Calculated properties

Experiment gives the interface of GaAs with AlAs a conduction band offset of 0.29 eV (AlAs's edge is the higher, 300 K) and a valence band offset of 0.45 eV (in size). HSE06+SOC predicts that the GaAs/AlAs heterojunction grown on In0.3125Ga0.6875As(001) has a conduction band offset ΔE_c (positive if lower in GaAs) of 0.247 eV, a valence band offset ΔE_v (positive if lower in AlAs) of 0.597 eV, a calculated energy gap of GaAs of 0.954 eV and a calculated energy gap of AlAs of 1.80 eV.

HSE06+SOC predicts that GaAs/Al0.6875Ga0.3125As on GaAs(001) has a conduction band offset ΔE_c (positive if lower in GaAs) of 0.253 eV, a valence band offset ΔE_v (positive if lower in Al0.6875Ga0.3125As) of 0.397 eV, a calculated energy gap of GaAs of 1.30 eV and a calculated energy gap of Al0.6875Ga0.3125As of 1.95 eV.

HSE06+SOC predicts that GaAs/In0.125Ga0.875As0.4375P0.5625 on GaAs(001) has a conduction band offset ΔE_c (positive if lower in GaAs) of 0.176 eV, a valence band offset ΔE_v (positive if lower in In0.125Ga0.875As0.4375P0.5625) of 0.189 eV, a calculated energy gap of GaAs of 1.30 eV and a calculated energy gap of In0.125Ga0.875As0.4375P0.5625 of 1.67 eV.

HSE06+SOC gives the Al0.25Ga0.75As0.25Sb0.75/In0.8125Al0.0625Ga0.125As heterojunction grown on In0.8125Ga0.1875As(001) a conduction band offset ΔE_c (positive if lower in Al0.25Ga0.75As0.25Sb0.75) of -0.871 eV, a valence band offset ΔE_v (positive if lower in In0.8125Al0.0625Ga0.125As) of 0.439 eV, a calculated energy gap of Al0.25Ga0.75As0.25Sb0.75 of 0.923 eV and a calculated energy gap of In0.8125Al0.0625Ga0.125As of 0.492 eV.

HSE06+SOC gives the GaAs/Al0.625Ga0.375As0.5P0.5 heterojunction grown on GaAs(001) a conduction band offset ΔE_c (positive if lower in GaAs) of 0.0607 eV, a valence band offset ΔE_v (positive if lower in Al0.625Ga0.375As0.5P0.5) of 0.522 eV, a calculated energy gap of GaAs of 1.30 eV and a calculated energy gap of Al0.625Ga0.375As0.5P0.5 of 1.89 eV.

HSE06+SOC predicts that the Si/SiGe (Ge fraction 0.15625) heterojunction grown on Si0.3125Ge0.6875(001) has a conduction band offset ΔE_c (positive if lower in Si) of 0.125 eV, a valence band offset ΔE_v (positive if lower in Si0.84375Ge0.15625) of -0.0728 eV, a calculated energy gap of Si of 0.669 eV and a calculated energy gap of Si0.84375Ge0.15625 of 0.721 eV.

a dielectric-dependent hybrid+SOC predicts that β-Al0.75Ga1.25O3/β-Al1.5Ga0.5O3 on β-Al1.5Ga0.5O3(−201) has a conduction band offset ΔE_c (positive if lower in β-Al0.75Ga1.25O3) of 0.693 eV, a calculated energy gap of β-Al0.75Ga1.25O3 of 6.10 eV and a calculated energy gap of β-Al1.5Ga0.5O3 of 7.04 eV.

HSE06+SOC predicts that the In0.1875Ga0.8125P0.6875Sb0.3125/GaPSb (Sb fraction 0.4375) heterojunction grown on InP(001) has a conduction band offset ΔE_c (positive if lower in In0.1875Ga0.8125P0.6875Sb0.3125) of 0.105 eV, a valence band offset ΔE_v (positive if lower in GaP0.5625Sb0.4375) of -0.0321 eV, a calculated energy gap of In0.1875Ga0.8125P0.6875Sb0.3125 of 0.967 eV and a calculated energy gap of GaP0.5625Sb0.4375 of 1.04 eV.

HSE06+SOC predicts that the SiGe (Ge fraction 0.96875)/SiGe (Ge fraction 0.8125) heterojunction grown on Ge(001) has a conduction band offset ΔE_c (positive if lower in Si0.03125Ge0.96875) of -0.00506 eV, a valence band offset ΔE_v (positive if lower in Si0.1875Ge0.8125) of 0.0961 eV, a calculated energy gap of Si0.03125Ge0.96875 of 0.733 eV and a calculated energy gap of Si0.1875Ge0.8125 of 0.824 eV.

HSE06+SOC predicts that the ZnSe/Cd0.6875Mg0.3125S0.9375Se0.0625 heterojunction grown on ZnSe(001) has a conduction band offset ΔE_c (positive if lower in ZnSe) of -0.472 eV, a valence band offset ΔE_v (positive if lower in Cd0.6875Mg0.3125S0.9375Se0.0625) of 0.729 eV, a calculated energy gap of ZnSe of 2.32 eV and a calculated energy gap of Cd0.6875Mg0.3125S0.9375Se0.0625 of 2.58 eV.

HSE06+SOC predicts that the In0.1875Al0.3125Ga0.5As/In0.5Al0.3125Ga0.1875As0.3125P0.6875 heterojunction grown on InP(001) has a conduction band offset ΔE_c (positive if lower in In0.1875Al0.3125Ga0.5As) of 0.153 eV, a valence band offset ΔE_v (positive if lower in In0.5Al0.3125Ga0.1875As0.3125P0.6875) of 0.279 eV, a calculated energy gap of In0.1875Al0.3125Ga0.5As of 1.14 eV and a calculated energy gap of In0.5Al0.3125Ga0.1875As0.3125P0.6875 of 1.58 eV.

HSE06+SOC gives the InGaSb (In fraction 0.25)/AlGaSb (Al fraction 0.9375) heterojunction grown on In0.125Al0.875Sb(001) a conduction band offset ΔE_c (positive if lower in In0.25Ga0.75Sb) of 0.657 eV, a valence band offset ΔE_v (positive if lower in Al0.9375Ga0.0625Sb) of 0.431 eV, a calculated energy gap of In0.25Ga0.75Sb of 0.323 eV and a calculated energy gap of Al0.9375Ga0.0625Sb of 1.41 eV.

HSE06+SOC gives the In0.1875Al0.6875Ga0.125N/AlGaN (Al fraction 0.4375) heterojunction grown on ZnO(0001) a conduction band offset ΔE_c (positive if lower in In0.1875Al0.6875Ga0.125N) of 0.204 eV, a calculated energy gap of In0.1875Al0.6875Ga0.125N of 3.69 eV and a calculated energy gap of Al0.4375Ga0.5625N of 3.75 eV.

HSE06+SOC gives the Ge/SiGe (Ge fraction 0.8125) heterojunction grown on Si0.1875Ge0.8125(110) a conduction band offset ΔE_c (positive if lower in Ge) of 0.0821 eV, a valence band offset ΔE_v (positive if lower in Si0.1875Ge0.8125) of 0.196 eV, a calculated energy gap of Ge of 0.662 eV and a calculated energy gap of Si0.1875Ge0.8125 of 0.940 eV.

HSE06+SOC predicts that Hg0.0625Zn0.6875Cd0.25Se/Al0.9375Ga0.0625As on Al0.9375Ga0.0625As(110) (remark: this method failed a lab check: barrier for electrons) has a conduction band offset ΔE_c (positive if lower in Hg0.0625Zn0.6875Cd0.25Se) of 0.537 eV.

HSE06+SOC gives InAs0.9375Sb0.0625/In0.8125Al0.1875As0.9375Sb0.0625 on InAs(001) a conduction band offset ΔE_c (positive if lower in InAs0.9375Sb0.0625) of 0.236 eV, a valence band offset ΔE_v (positive if lower in In0.8125Al0.1875As0.9375Sb0.0625) of 0.102 eV, a calculated energy gap of InAs0.9375Sb0.0625 of 0.212 eV and a calculated energy gap of In0.8125Al0.1875As0.9375Sb0.0625 of 0.550 eV.

HSE06+SOC predicts that Al0.625Ga0.375N/Al0.6875Ga0.3125N on Al0.6875Ga0.3125N(10−10) has a conduction band offset ΔE_c (positive if lower in Al0.625Ga0.375N) of 0.0736 eV, a calculated energy gap of Al0.625Ga0.375N of 4.64 eV and a calculated energy gap of Al0.6875Ga0.3125N of 4.77 eV.

HSE06+SOC gives the InAsP (P fraction 0.25)/InAs heterojunction grown on GaSb(001) a conduction band offset ΔE_c (positive if lower in InAs0.75P0.25) of -0.120 eV, a valence band offset ΔE_v (positive if lower in InAs) of -0.0524 eV, a calculated energy gap of InAs0.75P0.25 of 0.435 eV and a calculated energy gap of InAs of 0.263 eV.

HSE06+SOC predicts that the Zn0.75Cd0.25S0.6875Te0.3125/Zn0.6875Mg0.3125S0.0625Se0.9375 heterojunction grown on GaAs(001) has a conduction band offset ΔE_c (positive if lower in Zn0.75Cd0.25S0.6875Te0.3125) of 0.236 eV, a valence band offset ΔE_v (positive if lower in Zn0.6875Mg0.3125S0.0625Se0.9375) of 0.649 eV, a calculated energy gap of Zn0.75Cd0.25S0.6875Te0.3125 of 1.74 eV and a calculated energy gap of Zn0.6875Mg0.3125S0.0625Se0.9375 of 2.63 eV.

HSE06+SOC gives the In0.5Al0.125Ga0.375As0.6875P0.3125/InGaP (In fraction 0.875) heterojunction grown on In0.375Ga0.625As(001) a conduction band offset ΔE_c (positive if lower in In0.5Al0.125Ga0.375As0.6875P0.3125) of 0.0278 eV, a valence band offset ΔE_v (positive if lower in In0.875Ga0.125P) of 0.285 eV, a calculated energy gap of In0.5Al0.125Ga0.375As0.6875P0.3125 of 1.14 eV and a calculated energy gap of In0.875Ga0.125P of 1.45 eV.

HSE06+SOC predicts that the SiGe (Ge fraction 0.375)/Si heterojunction grown on Si0.75Ge0.25(001) has a conduction band offset ΔE_c (positive if lower in Si0.625Ge0.375) of -0.284 eV, a valence band offset ΔE_v (positive if lower in Si) of 0.269 eV, a calculated energy gap of Si0.625Ge0.375 of 0.976 eV and a calculated energy gap of Si of 0.961 eV.

a dielectric-dependent hybrid+SOC predicts that the β-Al0.25In0.25Ga1.5O3/β-Al1.5In0.25Ga0.25O3 heterojunction grown on β-Al0.25In0.25Ga1.5O3(010) has a conduction band offset ΔE_c (positive if lower in β-Al0.25In0.25Ga1.5O3) of 0.927 eV, a calculated energy gap of β-Al0.25In0.25Ga1.5O3 of 4.94 eV and a calculated energy gap of β-Al1.5In0.25Ga0.25O3 of 6.07 eV.

HSE06+SOC gives the Ge/SiGe (Ge fraction 0.75) heterojunction grown on Si0.5Ge0.5(001) a conduction band offset ΔE_c (positive if lower in Ge) of -0.0898 eV, a valence band offset ΔE_v (positive if lower in Si0.25Ge0.75) of 0.257 eV, a calculated energy gap of Ge of 0.681 eV and a calculated energy gap of Si0.25Ge0.75 of 0.848 eV.

HSE06+SOC gives the AlGaSb (Al fraction 0.9375)/InGaSb (In fraction 0.25) heterojunction grown on InAs0.625Sb0.375(001) a conduction band offset ΔE_c (positive if lower in Al0.9375Ga0.0625Sb) of -0.662 eV, a valence band offset ΔE_v (positive if lower in In0.25Ga0.75Sb) of -0.414 eV, a calculated energy gap of Al0.9375Ga0.0625Sb of 1.33 eV and a calculated energy gap of In0.25Ga0.75Sb of 0.250 eV.

HSE06+SOC gives the ZnCdSe (Zn fraction 0.5625)/Hg0.0625Zn0.8125Cd0.125Se heterojunction grown on Zn0.75Cd0.25Se(001) a conduction band offset ΔE_c (positive if lower in Zn0.5625Cd0.4375Se) of 0.115 eV, a valence band offset ΔE_v (positive if lower in Hg0.0625Zn0.8125Cd0.125Se) of -0.0102 eV, a calculated energy gap of Zn0.5625Cd0.4375Se of 1.79 eV and a calculated energy gap of Hg0.0625Zn0.8125Cd0.125Se of 1.89 eV.

HSE06+SOC predicts that InAs/In0.8125Ga0.1875As0.375P0.625 on In0.81Al0.19As(001) has a conduction band offset ΔE_c (positive if lower in InAs) of 0.324 eV, a valence band offset ΔE_v (positive if lower in In0.8125Ga0.1875As0.375P0.625) of 0.195 eV, a calculated energy gap of InAs of 0.313 eV and a calculated energy gap of In0.8125Ga0.1875As0.375P0.625 of 0.832 eV.

HSE06+SOC gives In0.75Al0.25P/InP on In0.75Al0.25P(110) a conduction band offset ΔE_c (positive if lower in In0.75Al0.25P) of -0.285 eV, a valence band offset ΔE_v (positive if lower in InP) of -0.243 eV, a calculated energy gap of In0.75Al0.25P of 1.96 eV and a calculated energy gap of InP of 1.43 eV.

HSE06+SOC gives Al0.6875Ga0.3125As0.6875P0.3125/GaAs on GaAs(110) a conduction band offset ΔE_c (positive if lower in Al0.6875Ga0.3125As0.6875P0.3125) of -0.154 eV, a valence band offset ΔE_v (positive if lower in GaAs) of -0.503 eV, a calculated energy gap of Al0.6875Ga0.3125As0.6875P0.3125 of 1.96 eV and a calculated energy gap of GaAs of 1.30 eV.

a dielectric-dependent hybrid+SOC gives the Sr0.5Pb0.5Zr0.5Sn0.5O3/PbHfO3 heterojunction grown on PbHfO3(001) (remark: this method failed a lab check: barrier for electrons) a conduction band offset ΔE_c (positive if lower in Sr0.5Pb0.5Zr0.5Sn0.5O3) of -0.802 eV.

HSE06+SOC gives In0.4375Al0.4375Ga0.125As0.5P0.125Sb0.375/Hg0.25Zn0.5625Cd0.1875S0.375Te0.625 on InP(110) (remark: this method failed a lab check: barrier for electrons) a conduction band offset ΔE_c (positive if lower in In0.4375Al0.4375Ga0.125As0.5P0.125Sb0.375) of -0.269 eV.

HSE06+SOC predicts that the GaP/AlAsP (P fraction 0.375) heterojunction grown on GaP(001) has a conduction band offset ΔE_c (positive if lower in GaP) of -0.552 eV, a valence band offset ΔE_v (positive if lower in AlAs0.625P0.375) of 0.107 eV, a calculated energy gap of GaP of 2.22 eV and a calculated energy gap of AlAs0.625P0.375 of 1.77 eV.

In the lab, the interface of Ge with ZnSe shows a conduction band offset of 0.51 eV (ZnSe's edge is the higher, average of several measurements, amorphous and crystalline Ge, photoemission). HSE06+SOC predicts that the ZnSe/Ge heterojunction grown on GaAs0.6875P0.3125(110) (remark: this method failed a lab check: barrier for electrons) has a conduction band offset ΔE_c (positive if lower in ZnSe) of -0.138 eV.